Computed values

Within HSE06+D3(BJ), C28H20N2O4 in #15 (remark: without LO-TO splitting) is found to have a highest optical phonon frequency at Γ of 3286 cm^-1.
Within PBEsol, Na3Ag3Bi2 in R-3m (remark: without LO-TO splitting) is found to have a highest optical phonon frequency at Γ of 201 cm^-1.
Within PBEsol, Y2PtZn in P4/mmm (remark: without LO-TO splitting) is found to have a highest optical phonon frequency at Γ of 189 cm^-1.
Hg3STe2 in #44 was studied in PBEsol (remark: without LO-TO splitting), where its highest optical phonon frequency at Γ equals 244 cm^-1.
Within rVV10, C10H10Br2N2 in #2 (external pressure of 1 GPa) (remark: without LO-TO splitting) is found to have a highest optical phonon frequency at Γ of 3149 cm^-1.
Within PET-OMat-S (machine-learned potential), WTi2Ge3 in Amm2 (remark: without LO-TO splitting) is found to have a highest optical phonon frequency at Γ of 289 cm^-1.
Within MACE-MPA-0 (machine-learned potential), LaScO2Se in #63 (remark: without LO-TO splitting) is found to have a highest optical phonon frequency at Γ of 600 cm^-1.
Within PET-OMat-S (machine-learned potential), Y3Te2Se2 in #12 (remark: without LO-TO splitting) is found to have a highest optical phonon frequency at Γ of 187 cm^-1.